DFT results

Y2AgCu4Ga3 (space group P-4m2), neutral Ga vacancy (5-fold site), 30-atom cell | BEEF-vdW | density of states within about 0.4 eV of the Fermi level: 0.553 states/eV per atom
ScAl5N6 (space group P31m), neutral Al vacancy (site 2 of 2), 36-atom cell, from the pure elements | PBEsol | formation energy: 9.72 eV
ordered In0.8Al0.2As0.2Sb0.8 (space group P1, no. 1), substitutional Mg on the In site (site 2 of 4), 1 in every 12 substituted | PET-OMAD-S (machine-learned potential) | substitution energy: 0.03 eV
BaBrPSr (space group R3m, no. 160) | PBEsol | electron effective mass: 0.46 m_e
Ca2LaZn2Ga2 (space group R-3m), (11-20) surface, 8.8 Å film | HSE06 | calculated band gap: 0.00 eV
Ir2MgSc3(110) surface (space group P4/mmm, no. 123), d_slab = 4.4 Å | r2SCAN | surface energy: 1.37 J/m2
CTaTiZn (space group R3m, no. 160) | r2SCAN | formation energy: -0.55 eV/atom
Cr6W7 (space group R-3m, no. 166) | r2SCAN | density of states within about 0.4 eV of the Fermi level: 0.950 states/eV per atom
CaNSnY2 (space group P4/mmm, no. 123), neutral B in an interstitial position, periodic cell with 30 atoms | r2SCAN | largest shift of a host atom: 0.065 Å
TlSe-type In0.5Ga0.5Te | r2SCAN | lattice constant a: 8.537 Å | lattice constant c: 6.785 Å | density: 5.906 g/cm³ | mean distance to the nearest neighbour: 2.838 Å | mean distance from Te to its 2 nearest neighbours: 2.653 Å
Ba2CaO6U (space group P2_1/c, no. 14), neutral U monovacancy, periodic cell with 40 atoms | HLE16 | calculated gap between filled and empty levels: 0.887 eV
Cu2GaNiSc4 (space group R-3m, no. 166) | PET-OMat-S (machine-learned potential) | volume: 17.3 Å³/atom